First-principles data

Compound; Case; Theory; Remark; Lower end of the estimated range of log10 of the oxidised Ru versus SiO2 uptake-rate ratio at 250 °C; Upper limit of log10 of the uptake rate on oxidised Ru over that on SiO2 at 250 °C
disordered RuO2 layer on Ru(0001), with 3.8 OH per nm² (a model of ruthenium's native oxide) versus amorphous SiO2 with 4.1 OH per nm²; "initial uptake of MoCl5 after the inhibitor (dimethylamino)trimethylsilane (100 Pa; a layer with a one-molecule gap in each cell wherever it stays), under 10 Pa of precursor"; transition-state theory on r²SCAN+rVV10 (no better than guessing on published processes); "this method missed its lab check on sticking probabilities; first steps on ideal surfaces, not a film's selectivity; one patch of a glass that a learned potential made; the limits are for a further step that takes 1 s or no time; the slab has a lower form; this approach missed its lab check on selectivity; uptake on oxidised Ru may be too low"; 1.0; 6.2